DD-RSH-CAM with spin-orbit coupling run on rock salt ZnO finished: calculated DD-RSH-CAM minimum direct gap minus fundamental gap = 0.91 eV
DD-RSH-CAM with spin-orbit coupling run on chalcopyrite BeSiAs2 finished: calculated DD-RSH-CAM minimum direct gap minus fundamental gap = 0.01 eV
DD-RSH-CAM with spin-orbit coupling run on γ-Y2Si2O7 in P21/c finished: calculated DD-RSH-CAM minimum direct gap minus fundamental gap = 0.07 eV